LiNbTe$_{2}$ in P6$_{3}$/mmc, no. 194 by DD-r²SCANH -> computed widest band gap in the vicinity of the Fermi level 0.856 eV, computed ε(lowest unoccupied) − ε(highest occupied) 0.856 eV
CrPPt$_{5}$ in P4/mmm, no. 123 by DFT-r2SCAN -> mean density of states in a window of roughly ±0.4 eV centred on E$_{F}$ 0.662 states/eV per atom, spin polarisation near the Fermi level 63.72 %, highest spin moment of any atom 3.428 Bohr magnetons
Al$_{3}$As$_{2}$Ga$_{3}$P$_{4}$ in Pm, no. 6 by DFT (LDA) -> computed widest band gap in the vicinity of the Fermi level 1.321 eV, computed ε(lowest unoccupied) − ε(highest occupied) 1.321 eV
CoErSi$_{2}$ in Cmcm, no. 63 by DFT-r2SCAN -> atomic volume 15.8 Å3/atom
NiBi2F8, neutral F vacancy (next to 2 Ni) in a sheet, 33-atom cell by DFT-r2SCAN (remark: doubtful) -> E$_{vac}$ − E$_{CBM}$ 4.61 eV
Ca2Au6Sb in P-3m1 by r²SCAN+rVV10 -> mean density of states in a window of roughly ±0.2 eV centred on E$_{F}$ 0.288 states/eV per atom
Bi2As2Se4TeS in P2/m by MS0 (remark: doubtful: it includes the strain energy of another functional's geometry) -> formation energy from the elements -0.11 eV/atom
CoHfRhSc in F$\bar{4}$3m, no. 216 by PBEsol+DMFT -> largest lasting magnetic moment of any d shell in the paramagnetic regime 0.478 Bohr magnetons, largest instantaneous d-shell magnetic moment 1.486 Bohr magnetons, ratio of the quasiparticle effective mass to the band mass 1.501
Sc2HfIn in P4/mmm, (110) surface, 9.2 Å film by mBEEF -> electron work function 3.71 eV
O$_{7}$Si$_{2}$SnZn in C2/c, no. 15, Ga dopant on a Zn site (Ga$_{Zn}$), 1/4 substitution by DFT-r2SCAN -> net spin magnetisation per cell 1 Bohr magnetons, highest spin moment of any atom 0.219 Bohr magnetons
Al$_{3}$Ge$_{2}$Mg$_{3}$Pd in P$\bar{6}$2m, no. 189 by TPSS (remark: doubtful: it includes the strain energy of another functional's geometry) -> formation energy from the elements -0.36 eV/atom
CoFe$_{3}$Ni in R3m, no. 160 by DFT-PBEsol (remark: not the ground state) -> atomic volume 10.6 Å3/atom
CoPt2Ni4 in C2/m, (100) surface, 8.4 Å film by EAM (force field) -> γ$_{surf}$ 2.68 J m⁻²
FeInPd$_{6}$ in P4/mmm, no. 123, Ni dopant on a Fe site (Ni$_{Fe}$), 1/4 substitution by PET-OMat-S (machine-learned potential) -> energy of substitution 0.61 eV
In4AlP2As3 in P1, neutral Al-on-As antisite (next to 2 Al and 2 In), 30-atom cell by DFT-HSE06 (remark: doubtful) -> computed widest band gap in the vicinity of the Fermi level 0.501 eV
HfNTi in P3m1, no. 156, C dopant on a N site (C$_{N}$), 1/9 substitution by DFT-PBEsol -> mean density of states in a window of roughly ±0.4 eV centred on E$_{F}$ 0.773 states/eV per atom
Al$_{3}$In$_{2}$RhY$_{3}$ in P31m, no. 157, Si dopant on an Al site (Si$_{Al}$), 1/9 substitution by DFT-r2SCAN -> mean density of states in a window of roughly ±0.4 eV centred on E$_{F}$ 0.339 states/eV per atom
In$_{2}$O$_{6}$SiZn in R$\bar{3}$, no. 148, Ga dopant on a Zn site (Ga$_{Zn}$), 1/4 substitution by DFT-r2SCAN -> energy of substitution 0.73 eV
CIrV$_{2}$ in R3m, no. 160 by DFT-PBEsol (remark: without LO-TO splitting) -> highest Γ-point phonon frequency 753 1/cm
Al$_{3}$Co$_{2}$ in I4/mmm, no. 139, neutral vacancy on the Co sublattice (V$_{Co}$), Al-rich limit, 25-atom supercell by PET-OMat-S (machine-learned potential) -> formation energy -0.22 eV
BiBr$_{6}$KNa$_{2}$ in R3, no. 146, neutral vacancy on the Na sublattice (V$_{Na}$) (site 2 of 2), 30-atom supercell, elemental reference states by r²SCAN+D3(BJ)-ATM -> formation energy 4.57 eV
Pt2NiPdAu2Ga2 in P4mm by DFT-r2SCAN -> atomic volume 14.8 Å3/atom
Mg4RhPd2Au in R-3m, neutral Au-on-Rh antisite, 32-atom cell by DFT-HSE06 -> mean density of states in a window of roughly ±0.4 eV centred on E$_{F}$ 0.306 states/eV per atom
Al$_{2}$BiO$_{8}$Sb in Cmmm, no. 65 by DFT-PBEsol -> electron effective mass m* 0.19 m_e